First-principles data

Al2 Bi1 O8 Sb1 (Cmmm) was studied in GGA-PBEsol, where its bulk elastic modulus equals 199 GPa.

Al1 Ir1 Rh1 W1 (I4/mmm) was studied in PET-MAD-S 1.6 (machine-learned potential), where its bulk elastic modulus equals 227 GPa.